DFT results

Ru (0001), bare, reaction Ru(EtCp)(NC4H4) → C11H12NRu* + H* (by C-H scission; Ru(EtCp)(NC4H4) = (ethylcyclopentadienyl)(pyrrolyl)ruthenium) at a full inhibitor layer of acetic acid (bound by AcOH → C2H3O2* + ½ H2; 7.6 per nm²), less one molecule per cell,, 1.57 nm² cell; r2SCAN+rVV10 (remark: not checked against measurements); adsorbed-product state energy with respect to the isolated reactants 0.52 eV
reaction Mo((CH3)3CN)2(NH)* → Mo((CH3)3CN)2N* + H* on Mo/N-terminated β-Mo2N(001); rev-vdW-DF2 (remark: this method puts whole depositions too far uphill; the program warned about an electronic state); reaction energy E_rxn, non-interacting separate adsorbates 0.22 eV